First-principles data

When AgInTiS3 (Cmcm) is calculated with PET-MAD-S 1.6 (machine-learned potential), the enthalpy of formation is -0.95 eV per atom.
When Co2PdNiGe8 (C2) is calculated with BEEF-vdW (remark: doubtful: it includes the strain energy of another functional's geometry), the enthalpy of formation is -0.09 eV per atom.
We ran PBEsol on PdNi3 (R-3m) and found that its longitudinal acoustic velocity (polycrystalline average) is 5.823 km s⁻¹, its transverse sound velocity vt of the polycrystalline aggregate is 3.040 km s⁻¹ and its elastic Debye temperature θD is 447.0 K.
When Ta3TiP4 (C2) is calculated with SOGGA, the electronic density of states near the Fermi level (within about 0.4 eV) is 0.495 states/eV per atom.
When Zr4NiGa (P4/mcc) is calculated with MS-B86bl, the enthalpy of formation is -0.41 eV per atom.
We ran AM05 on a neutral Li interstitial (Li_i) in stillwellite-type PbBPO5 (supercell size: 24 atoms) and found that its total spin moment per cell is 1 μB and its maximum site-projected spin moment is 0.063 μB.
When Ni8InSn2 (Immm) is calculated with r2SCAN, the electronic density of states near the Fermi level (within about 0.4 eV) is 0.885 states/eV per atom.
We ran MS-B86bl on a (111)-oriented film of YbIn3 (thickness ≈ 8 Å, Ga substituted for the outermost In) and found that its work function Φ is 3.10 eV.
We ran AM05+U on a neutral vacant Y site (VY) in YCu3O4 (Pm-3n) (supercell size: 32 atoms) and found that its electronic density of states near the Fermi level (within about 0.4 eV) is 0.421 states/eV per atom.
We ran BEEF-vdW on an Au substitutional on Mo (AuMo) in MoAl5 (R-3c) (substituted fraction x = 1/8) and found that its substitution energy E_sub is 2.20 eV.
We ran r2SCAN on PtNiAl3 (P3m1) and found that its electronic density of states near the Fermi level (within about 0.4 eV) is 0.216 states/eV per atom.
We ran PBEsol on a Ce substitutional on La (CeLa) in LaPd7 (Fm-3m) (substituted fraction x = 1/4) and found that its electronic density of states near the Fermi level (within about 0.4 eV) is 1.059 states/eV per atom.
We ran HSE06 on the (1 1 0) Fe2CoPd3 surface (P4/mmm) (thickness t = 7.5 Å) (remark: doubtful: it includes the strain energy of another functional's geometry) and found that its γ_surf is 1.43 J/m^2.
When a neutral vacant Au site (VAu) (7-fold site) in BaCa2Au2 (Cmc21) (supercell size: 30 atoms) is calculated with HSE12s, the electronic density of states near the Fermi level (within about 0.4 eV) is 0.625 states/eV per atom.
When an As substitutional on Se (AsSe) in NbSeI3 (C2/c) (substituted fraction x = 1/8) is calculated with rVV10 (remark: doubtful: it relaxed to a cell whose proportions differ from the given one's by over 8%), the computed width of the largest electronic gap close to EF is 0.286 eV and the computed energy gap between occupied and unoccupied states is 0.185 eV.
When the (0 0 1) Ag2ZnF5 surface (Cmcm) (thickness t = 10.6 Å) is calculated with HSE06 (remark: doubtful: it includes the strain energy of another functional's geometry), the γ_surf is 0.08 J/m^2.
When an isolated sheet of TaO2I (Cmcm) (1 ML) is calculated with HSE06+D3, the CBM depth below vacuum is 4.58 eV.
We ran HSE06 on Ga3AlAs2Sb2 (Pm) and found that its computed width of the largest electronic gap close to EF is 0.412 eV and its computed energy gap between occupied and unoccupied states is 0.412 eV.
When NiAl2 (I4/mmm) is calculated with HSE03, the computed E_gap is 0.00 eV.
When an isolated sheet of SrI2 (R-3m) (1 ML) is calculated with rVV10, the ionization energy is 6.90 eV.
We ran rVV10 on ZrSn3S8 (P3m1) and found that its bulk modulus B is 37 GPa.
When a Te substitutional on As (TeAs) (site 4 of 4) in In3Ga3As4Sb2 (Pm) (substituted fraction x = 1/8) is calculated with PBEsol (remark: doubtful), the substitution energy E_sub is 0.18 eV.
We ran HSE06+D3(BJ) on a neutral H vacancy in TaSe2H (R3m) (28-atom cell, from the pure elements) (remark: doubtful: it includes the strain energy of another functional's geometry) and found that its E_form is 0.60 eV.
We ran PBEsol on a Co substitutional on Ru (CoRu) in Y3RuO7 (C2221) (substituted fraction x = 1/4) (remark: not the ground state; doubtful: the moment doesn't fit the electron count, so bands are partly filled on this k-mesh) and found that its total spin moment per cell is 9.108 μB and its maximum site-projected spin moment is 1.471 μB.